First-principles data

Within r2SCAN meta-GGA, Ru at a Σ = 13 (320)[001] symmetric tilt GB in face-centred cubic Cu (0.69 nm² per solute atom) (remark: not checked against measurements) is found to have a free-surface segregation energy from a substitutional site in bulk Cu (negative if bound) (solute at its most stable site on either fracture surface) of -0.09 eV.